Simulation summary

HSEsol gives Ba2CoZnO2S2 in P3m1 (+3.6% biaxial strain in the (0001) plane, other dimensions held) a largest spin moment on one atom of 2.607 μB.
HSE06 predicts that rubidium calcium hydride (RbCaH3) in Pm-3m (+2.4% biaxial strain in the (001) plane, other dimensions held) has a calculated band gap of 4.46 eV.